Crystal, Symmetry, Theory, Remark, Mean Fermi velocity [10⁵ m/s]
SrMg2La, P4/mmm, vdW-DF3-opt2, doubtful, 2.708
LaZrPd2, P4/mmm, rev-vdW-DF2, doubtful, 3.559
VAgAl2, P4/mmm, HISS+SOC, doubtful, 4.519
LaScNiCu, Amm2, HSE, doubtful, 3.857